Computed values

Q: What does r2SCAN give for oxygen interstitial close to the amorphous Hf$_{0.5}$Zr$_{0.5}$O$_2$/amorphous SiO$_2$ interface (host a-Hf$_{0.5}$Zr$_{0.5}$O$_2$, depth from interface 1: 1.2 Å, bonded neighbors: 3 Zr at q = +1, 3 Zr at q = -2) (remark: one site in one model; shallow levels aren't counted; includes a wider rearrangement of the stack; the defect moves or rebonds away from this site)?
A: The stable charge state at the VBM of amorphous Hf$_{0.5}$Zr$_{0.5}$O$_2$ is 0.00 e and the most stable charge state when E$_F$ lies at the CBM of a-Hf$_{0.5}$Zr$_{0.5}$O$_2$ is -2 e.